Simulation summary

formula & space group & theory & formation energy [eV/atom] \\
\hline
Tl2HgNpCl6 & R3 & r²SCAN+rVV10 & -1.54 \\
orthorhombic Ir$_2$ZnSn$_2$ intermetallic & Immm & r2SCAN & -0.20 \\
Sc3CuGa2 & P-3m1 & r2SCAN & -0.54 \\
monoclinic CrSbSe & P2$_1$/c & r2SCAN & -0.41 \\
tetragonal WPd$_6$Cu intermetallic & P4/mmm & r2SCAN & -0.09 \\
trigonal rubidium thallium lead fluoride RbTlPbF$_6$ & P312 & r2SCAN & -2.39 \\
orthorhombic Al$_8$SiO$_{14}$ & Pmc2$_1$ & r2SCAN & -3.17 \\
AgCu2Se2 & C2/c & r2SCAN & -0.08 \\
tetragonal RhPt$_4$Cu$_3$ intermetallic & I4/mmm & r2SCAN & -0.13 \\
Hf3Zn2Al4 & C2/m & r2SCAN & -0.42 \\
Sr2CeYCu2RuO10 & I4mm & r2SCAN & -2.41 \\
orthorhombic rubidium sodium nickel arsenide RbNaNiAs$_2$ & Cmcm & r2SCAN & -0.51 \\
monoclinic Fe$_3$Co$_2$Ir$_4$ intermetallic & C2/m & r2SCAN & -0.05 \\
Tl2Cd3F8 & C2/m & r2SCAN & -2.26 \\
rhombohedral lithium rhenium oxide Li$_8$ReO$_6$ & R-3 & r2SCAN & -1.95 \\
Ba2Zn3In4Al & P-4m2 & r2SCAN & -0.40 \\